Computed values

| crystal | case | functional | remark | result |
|---|---|---|---|---|
| clean Ru(0001) | Si atom (bonded to H and 3 N) of intact adsorbed SiH(NMe2)3, surface concentration Γ = 0.99 nm⁻² | RPBE ΔSCF on r2SCAN+rVV10 geometries | its lab check passed, but had no case like this; at best metastable, as a reacted form is lower | Fermi-referenced Si 2p3/2 XPS binding energy calibrated to a single measured peak 102.08 eV |
| α-cristobalite SiO2(101) slab with single (Q3) silanols at a coverage of 4.9 nm⁻² | surface Si atom (bonded to 4 O; 1.8 Å below the surface's top heavy atom; one of 4 alike) | PBEsol ΔSCF on r2SCAN+rVV10 geometries | its lab check passed, but had no case like this | Si 2p3/2 CEBE (vs. vacuum, calibrated to one measured line) 108.40 eV; silicon 2p3/2 core-electron binding energy shift (ΔCEBE) from the same level in the substrate 0.00 eV |
| Cl-terminated Si(100)-(2×1) (one Cl per dimer atom) | surface Si atom (bonded to Cl and 2 Si, and to O of the adsorbate; 1.9 Å below the adsorbate-free surface's top heavy atom) beside reacted acetone (inserted into a surface Si-Si bond), surface concentration Γ = 0.85 nm⁻² | r2SCAN ΔSCF on r2SCAN+rVV10 geometries | other products may be lower | Si 2p3/2 core-electron binding energy (CEBE) from the adsorbate-free substrate's vacuum level on a scale anchored to one measured line 106.44 eV; silicon 2p3/2 core-electron binding energy shift (ΔCEBE) from the same level in the substrate 1.51 eV; initial-state component of the Si 2p3/2 binding energy shift with respect to the substrate line 0.94 eV; final-state contribution to the Si 2p3/2 core-level shift relative to the substrate peak 0.57 eV |
| clean NiSi(010) surface (indexed in Pnma with b as the shortest axis) | surface Si atom (bonded to 2 Ni and Si, and to 2 O of the adsorbate; 0.3 Å above the adsorbate-free surface's top heavy atom) beside reacted O3 (split into O (on Si) and 2 × O (on Ni and Si)), surface concentration Γ = 0.89 nm⁻² | PBEsol ΔSCF on r2SCAN+rVV10 geometries | its lab check passed, but had no case like this; the thin slab distorts; the surface is metastable, as it has a lower form; other products may be lower | Fermi-referenced Si 2p3/2 XPS binding energy calibrated to a single measured peak 100.74 eV; silicon 2p3/2 core-electron binding energy shift (ΔCEBE) from the same level in the substrate 0.98 eV |
| amorphous Si3N4 surface with 4.3 NH2 and 4.3 NH groups per nm² | surface Si atom (bonded to 3 N, and to I of the adsorbate; 1.5 Å below the adsorbate-free surface's top heavy atom) beside reacted HfI4 (split into HfI3 (on N) and I (on Si)), surface concentration Γ = 0.86 nm⁻² | HSE06 ΔSCF on r2SCAN+rVV10 geometries | its lab check passed, but had no case like this; one small patch, and a learned potential made the glass; the surface is metastable, as it has a lower form; other products may be lower | Si 2p3/2 core-electron binding energy (CEBE) from the adsorbate-free substrate's vacuum level on a scale anchored to one measured line 105.88 eV; silicon 2p3/2 core-electron binding energy shift (ΔCEBE) from the same level in the substrate 0.61 eV |
| bare CoSi2(111), ending in a Si-Co-Si trilayer | surface Si atom (bonded to 3 Co and 2 Si, and to N of the adsorbate; 0.1 Å above the adsorbate-free surface's top heavy atom; one of 3 alike) beside intact adsorbed Hf(NMe2)4, coverage 0.91 per nm² | PBEsol ΔSCF on r2SCAN+rVV10 geometries | its lab check passed, but had no case like this | Fermi-referenced Si 2p3/2 XPS binding energy calibrated to a single measured peak 99.53 eV; silicon 2p3/2 core-electron binding energy shift (ΔCEBE) from the same level in the substrate -0.04 eV |
| amorphous InGaZnO4 surface at a coverage of 6.9 OH per nm² | Si atom (in Cl4Si2; bonded to 3 Cl and Si) of the adsorbed product of the step O-H* + O-Si(SiCl3)Cl2* → (O)2Si(SiCl3)Cl* + HCl (earlier: Si2Cl6 binds at O-H and loses Cl as HCl; SiCl3 = trichlorosilyl), surface concentration Γ = 0.86 nm⁻² | r2SCAN ΔSCF on r2SCAN+rVV10 geometries | its lab check passed, but had no case like this; one small patch, and a learned potential made the glass; the surface is metastable, as it has a lower form; the product may have lower forms | Si 2p3/2 core-electron binding energy (CEBE) from the adsorbate-free substrate's vacuum level on a scale anchored to one measured line 107.81 eV |
| hydroxylated (-111) surface of monoclinic ZrO2 with 4.5 bridging OH groups per nm² | Si atom (in C3H9Si; bonded to 3 C, and to O of the surface) of reacted SiMe3Cl (split into C3H9Si (on O) and Cl (on Zr)), surface concentration Γ = 0.75 nm⁻² | PBEsol ΔSCF on r2SCAN+rVV10 geometries | its lab check passed, but had no case like this; other products may be lower | Si 2p3/2 core-electron binding energy (CEBE) from the adsorbate-free substrate's vacuum level on a scale anchored to one measured line 105.93 eV |
| clean (10-10) surface of GaN | Si atom (in C4H12NSi; bonded to 2 C and N, and to N of the surface) of reacted SiMe3(NMe2) (split into C4H12NSi (on Ga and N) and CH3 (on Ga)), surface concentration Γ = 1.01 nm⁻² | r2SCAN ΔSCF on r2SCAN+rVV10 geometries | its lab check passed, but had no case like this; other products may be lower | Si 2p3/2 core-electron binding energy (CEBE) from the adsorbate-free substrate's vacuum level on a scale anchored to one measured line 106.41 eV |
| gaseous (3-aminopropyl)triethoxysilane (APTES) | Si atom (bonded to 3 O and C), free molecule | RPBE ΔSCF on r2SCAN+rVV10 geometries | - | Si 2p3/2 CEBE (vs. vacuum, calibrated to one measured line) 106.68 eV; Si 2p3/2 CLS relative to Si coordinated to 4 H in an isolated SiH4 molecule -0.42 eV |
| clean, dimerized Si0.5Ge0.5(100) with p(2x2) dimer buckling | Si atom (in C3H9Si; bonded to 3 C, and to Ge of the surface) of reacted SiMe3Cl (split into C3H9Si (on Ge) and Cl (on Si)), surface concentration Γ = 0.82 nm⁻² | PBEsol ΔSCF on r2SCAN+rVV10 geometries | its lab check passed, but had no case like this; one random arrangement of the alloy; other products may be lower | Si 2p3/2 core-electron binding energy (CEBE) from the adsorbate-free substrate's vacuum level on a scale anchored to one measured line 104.76 eV; silicon 2p3/2 core-electron binding energy shift (ΔCEBE) from the same level in the substrate 0.47 eV |
| Ir(111) slab with a p(2×2) array of O adatoms in threefold fcc positions (¼ monolayer) | Si atom (bonded to 4 C) of intact adsorbed SiMe4, surface concentration Γ = 0.98 nm⁻² | RPBE ΔSCF on r2SCAN+rVV10 geometries | its lab check passed, but had no case like this | Fermi-referenced Si 2p3/2 XPS binding energy calibrated to a single measured peak 99.72 eV |
| bare C54-TiSi2(001) | surface Si atom (bonded to 2 Si and 3 Ti, and to O of the adsorbate; 0.1 Å above the adsorbate-free surface's top heavy atom) beside reacted N2O (split into N2 (on Ti) and O (on Si and Ti)), coverage 0.64 per nm² | PBEsol ΔSCF on r2SCAN+rVV10 geometries | its lab check passed, but had no case like this; the thin slab distorts; the surface is metastable, as it has a lower form; other products may be lower | Fermi-referenced Si 2p3/2 XPS binding energy calibrated to a single measured peak 99.90 eV; silicon 2p3/2 core-electron binding energy shift (ΔCEBE) from the same level in the substrate 0.74 eV |
| hydroxylated monoclinic HfO2(-111) surface (2.3 terminal OH/nm², 2.3 bridging OH/nm²) | Si atom (in C8H11O2Si; bonded to 2 O and C, and to 2 O of the surface) of the adsorbed product of the step O-H* + SiPh(OMe)3 → O-SiPh(OMe)2* + MeOH, surface concentration Γ = 0.76 nm⁻² | r2SCAN ΔSCF on r2SCAN+rVV10 geometries | its lab check passed, but had no case like this; the product may have lower forms | Si 2p3/2 core-electron binding energy (CEBE) from the adsorbate-free substrate's vacuum level on a scale anchored to one measured line 106.73 eV |
| bare NiAl(110) | Si atom (bonded to H and 3 C) of intact adsorbed SiHMe3, coverage 1.08 per nm² | RPBE ΔSCF on r2SCAN+rVV10 geometries | its lab check passed, but had no case like this | Fermi-referenced Si 2p3/2 XPS binding energy calibrated to a single measured peak 100.19 eV |
| clean Ge(100)-p(2×2) surface with asymmetric dimers | Si atom (in SiH3; bonded to 3 H, and to Ge of the surface; one of 2 alike) of reacted Si2H6 (split into 2 × SiH3 (on Ge)), surface concentration Γ = 0.78 nm⁻² | HSE06 ΔSCF on r2SCAN+rVV10 geometries | its lab check passed, but had no case like this; other products may be lower | Si 2p3/2 core-electron binding energy (CEBE) from the adsorbate-free substrate's vacuum level on a scale anchored to one measured line 104.72 eV |
| pristine α-Al2O3(0001) | Si atom (bonded to 2 H and 2 Cl) of intact adsorbed SiH2Cl2, surface concentration Γ = 0.73 nm⁻² | PBEsol ΔSCF on r2SCAN+rVV10 geometries | its lab check passed, but had no case like this; at best metastable, as a reacted form is lower | Si 2p3/2 core-electron binding energy (CEBE) from the adsorbate-free substrate's vacuum level on a scale anchored to one measured line 108.40 eV |